Computed values

With r2SCAN+SOC, we obtain for Ra₄NpN₅ (radium neptunium nitride) (No. 79) a spin-orbit-induced spin splitting in the valence band of 4 meV, an α (VB spin splitting) of 0.07 eV Å and an energy separation of the spin-split conduction bands of 18 meV.
With r2SCAN+SOC, we obtain for BaSrBiNbO₆ (No. 16) a spin-orbit-induced spin splitting in the valence band of 0.00 meV, an α (VB spin splitting) of 0.12 eV Å, an energy separation of the spin-split conduction bands of 65 meV and a spin-splitting parameter α of the conduction band of 0.61 eV Å.
With r2SCAN+SOC, we obtain for C₁₈H₁₈ClNOS (No. 2) a spin-orbit-induced spin splitting in the valence band of 0.00 meV, an α (VB spin splitting) of 0.00 eV Å, an energy separation of the spin-split conduction bands of 0.00 meV and a spin-splitting parameter α of the conduction band of 0.00 eV Å.
Calculations on C₃HF₆KO₄S₂ (No. 15) with r2SCAN+SOC yield a spin-orbit-induced spin splitting in the valence band of 0.00 meV, an α (VB spin splitting) of 0.00 eV Å, an energy separation of the spin-split conduction bands of 0.00 meV and a spin-splitting parameter α of the conduction band of 0.00 eV Å.
With r2SCAN+SOC, we obtain for RbCeGaS₄ (rubidium cerium gallium sulfide) (No. 11) a spin-orbit-induced spin splitting in the valence band of 0.00 meV, an α (VB spin splitting) of 0.00 eV Å, an energy separation of the spin-split conduction bands of 0.00 meV and a spin-splitting parameter α of the conduction band of 0.00 eV Å.
With r2SCAN+SOC, we obtain for C8H15N5O8 (P-1) a spin-orbit-induced spin splitting in the valence band of 0.00 meV, an α (VB spin splitting) of 0.00 eV Å, an energy separation of the spin-split conduction bands of 0.00 meV and a spin-splitting parameter α of the conduction band of 0.00 eV Å.
Calculations on stannite-type Cu₂ZnSiSe₄ with r2SCAN+SOC yield a spin-orbit-induced spin splitting in the valence band of 0.00 meV, an energy separation of the spin-split conduction bands of 0.00 meV and a spin-splitting parameter α of the conduction band of 0.13 eV Å.
With r2SCAN+SOC, we obtain for BiVO4 (Pnna) a spin-orbit-induced spin splitting in the valence band of 0.00 meV, an α (VB spin splitting) of 0.00 eV Å, an energy separation of the spin-split conduction bands of 0.00 meV and a spin-splitting parameter α of the conduction band of 0.00 eV Å.
Calculations on C₁₄H₁₀FN₃O (No. 2) with r2SCAN+SOC yield a spin-orbit-induced spin splitting in the valence band of 0.00 meV, an α (VB spin splitting) of 0.00 eV Å, an energy separation of the spin-split conduction bands of 0.00 meV and a spin-splitting parameter α of the conduction band of 0.00 eV Å.
Calculations on BiCuO₂ (bismuth copper oxide) (No. 71) with r2SCAN+SOC yield a spin-orbit-induced spin splitting in the valence band of 0.00 meV, an α (VB spin splitting) of 0.00 eV Å, an energy separation of the spin-split conduction bands of 0.00 meV and a spin-splitting parameter α of the conduction band of 0.00 eV Å.
With r2SCAN+SOC, we obtain for YInS₃ (yttrium indium sulfide) (No. 148) a spin-orbit-induced spin splitting in the valence band of 0.00 meV, an α (VB spin splitting) of 0.00 eV Å, an energy separation of the spin-split conduction bands of 0.00 meV and a spin-splitting parameter α of the conduction band of 0.00 eV Å.
Calculations on Rb₃BiPa₂O₉ (rubidium bismuth protactinium oxide) (No. 164) with r2SCAN+SOC yield a spin-orbit-induced spin splitting in the valence band of 0.00 meV, an α (VB spin splitting) of 0.00 eV Å, an energy separation of the spin-split conduction bands of 0.00 meV and a spin-splitting parameter α of the conduction band of 0.00 eV Å.
With r2SCAN+SOC, we obtain for CuAuAl2Se4 (I-42m) a spin-orbit-induced spin splitting in the valence band of 0.00 meV, an α (VB spin splitting) of 0.08 eV Å, an energy separation of the spin-split conduction bands of 0.00 meV and a spin-splitting parameter α of the conduction band of 0.27 eV Å.
Calculations on BaLaInO4 (P21/c) with r2SCAN+SOC yield a spin-orbit-induced spin splitting in the valence band of 0.00 meV, an α (VB spin splitting) of 0.00 eV Å, an energy separation of the spin-split conduction bands of 0.00 meV and a spin-splitting parameter α of the conduction band of 0.00 eV Å.
Calculations on Bi₂MgTiO₆ (bismuth magnesium titanium oxide) (No. 1) with r2SCAN+SOC yield a spin-orbit-induced spin splitting in the valence band of 20 meV, an α (VB spin splitting) of 0.23 eV Å, an energy separation of the spin-split conduction bands of 36 meV and a spin-splitting parameter α of the conduction band of 0.56 eV Å.
With r2SCAN+SOC, we obtain for BeInF₃ (beryllium indium fluoride) (No. 62) a spin-orbit-induced spin splitting in the valence band of 0.00 meV, an α (VB spin splitting) of 0.00 eV Å, an energy separation of the spin-split conduction bands of 0.00 meV and a spin-splitting parameter α of the conduction band of 0.00 eV Å.
With r2SCAN+SOC, we obtain for Cs₂HgAlBr₅ (cesium mercury aluminum bromide) (No. 107) a spin-orbit-induced spin splitting in the valence band of 67 meV, an energy separation of the spin-split conduction bands of 140 meV and a spin-splitting parameter α of the conduction band of 0.69 eV Å.
With r2SCAN+SOC, we obtain for Na₄Ag₂BiP (sodium silver bismuth phosphide) (No. 38) a spin-orbit-induced spin splitting in the valence band of 0.00 meV, an α (VB spin splitting) of 0.09 eV Å, an energy separation of the spin-split conduction bands of 61 meV and a spin-splitting parameter α of the conduction band of 0.67 eV Å.
Calculations on RbHg₂AlSe₄ (rubidium mercury aluminum selenide) (No. 23) with r2SCAN+SOC yield a spin-orbit-induced spin splitting in the valence band of 23 meV, an α (VB spin splitting) of 0.29 eV Å, an energy separation of the spin-split conduction bands of 0.00 meV and a spin-splitting parameter α of the conduction band of 0.10 eV Å.
Calculations on C7H12N4O3S (P21) with r2SCAN+SOC yield a spin-orbit-induced spin splitting in the valence band of 0.00 meV and an energy separation of the spin-split conduction bands of 0.00 meV.
With r2SCAN+SOC, we obtain for orthorhombic Ca₂Si a spin-orbit-induced spin splitting in the valence band of 0.00 meV, an α (VB spin splitting) of 0.00 eV Å, an energy separation of the spin-split conduction bands of 0.00 meV and a spin-splitting parameter α of the conduction band of 0.00 eV Å.
With r2SCAN+SOC, we obtain for post-perovskite CaPtO₃ a spin-orbit-induced spin splitting in the valence band of 0.00 meV, an α (VB spin splitting) of 0.00 eV Å, an energy separation of the spin-split conduction bands of 0.00 meV and a spin-splitting parameter α of the conduction band of 0.00 eV Å.
Calculations on ZnSb₂O(PO₄)₂ (No. 19) with r2SCAN+SOC yield a spin-orbit-induced spin splitting in the valence band of 4 meV and an energy separation of the spin-split conduction bands of 0.00 meV.
With r2SCAN+SOC, we obtain for K₄HgAs₂ (potassium mercury arsenide) (No. 166) a spin-orbit-induced spin splitting in the valence band of 0.00 meV, an α (VB spin splitting) of 0.00 eV Å, an energy separation of the spin-split conduction bands of 0.00 meV and a spin-splitting parameter α of the conduction band of 0.00 eV Å.
Calculations on C12H26Br2N2O2 (P-1) with r2SCAN+SOC yield a spin-orbit-induced spin splitting in the valence band of 0.00 meV, an α (VB spin splitting) of 0.00 eV Å, an energy separation of the spin-split conduction bands of 0.00 meV and a spin-splitting parameter α of the conduction band of 0.00 eV Å.
With r2SCAN+SOC, we obtain for Cs2Na3InO4 (P21/c) a spin-orbit-induced spin splitting in the valence band of 0.00 meV, an α (VB spin splitting) of 0.00 eV Å, an energy separation of the spin-split conduction bands of 0.00 meV and a spin-splitting parameter α of the conduction band of 0.00 eV Å.
Calculations on CdGa₂Cl₄ (cadmium gallium chloride) (No. 55) with r2SCAN+SOC yield a spin-orbit-induced spin splitting in the valence band of 0.00 meV, an α (VB spin splitting) of 0.00 eV Å, an energy separation of the spin-split conduction bands of 0.00 meV and a spin-splitting parameter α of the conduction band of 0.00 eV Å.
With r2SCAN+SOC, we obtain for RbTlPtF₆ (rubidium thallium platinum fluoride) (No. 149) a spin-orbit-induced spin splitting in the valence band of 320 meV, an energy separation of the spin-split conduction bands of 14 meV and a spin-splitting parameter α of the conduction band of 0.10 eV Å.
Calculations on C₁₄H₁₈F₄I₂N₂S₂ (No. 2) with r2SCAN+SOC yield a spin-orbit-induced spin splitting in the valence band of 0.00 meV, an α (VB spin splitting) of 0.00 eV Å, an energy separation of the spin-split conduction bands of 0.00 meV and a spin-splitting parameter α of the conduction band of 0.00 eV Å.
Calculations on Al₂(HPO₃)₃ (No. 176) with r2SCAN+SOC yield a spin-orbit-induced spin splitting in the valence band of 0.00 meV, an α (VB spin splitting) of 0.00 eV Å, an energy separation of the spin-split conduction bands of 0.00 meV and a spin-splitting parameter α of the conduction band of 0.00 eV Å.
With r2SCAN+SOC, we obtain for artroeite (PbAl(OH)₂F₃) a spin-orbit-induced spin splitting in the valence band of 0.00 meV, an α (VB spin splitting) of 0.00 eV Å, an energy separation of the spin-split conduction bands of 0.00 meV and a spin-splitting parameter α of the conduction band of 0.00 eV Å.
Calculations on C15H11FN2O3S (P-1) with r2SCAN+SOC yield a spin-orbit-induced spin splitting in the valence band of 0.00 meV, an α (VB spin splitting) of 0.00 eV Å, an energy separation of the spin-split conduction bands of 0.00 meV and a spin-splitting parameter α of the conduction band of 0.00 eV Å.